Q: What does hybrid DFT (HSE06) give for tetragonal Mg2SeTe(110) in I-42d, no. 122 (d_slab = 13.1 Å)?
A: The EA is 3.12 eV.

Q: What does mTASK give for tetragonal NaAg4Cl5(100) in I4/mmm, no. 139 (d_slab = 5.8 Å) (remark: doubtful: the cells may differ in a second way, such as a distortion that only some of them made, so their differences needn't come from the stated change)?
A: The VBM depth below vacuum is 5.24 eV.

Task: estimate the MACE-MPA-0 (machine-learned potential) result for rhombohedral Pt3Sn4 in R-3m, no. 166.
Answer: formation energy from the elements -0.52 eV per atom

Task: estimate the DFT (r2SCAN) result for cubic Mn4Rh4Co3IrSi4 in P-43m, no. 215.
Answer: crystallographic density D_x 9.268 g/cm³, average nearest-neighbor distance ⟨d_NN⟩ 2.504 Å, cell length a 5.842 Å, mean Co–neighbor distance (8 nearest neighbors) 2.515 Å and mean Ir–neighbor distance (8 nearest neighbors) 2.574 Å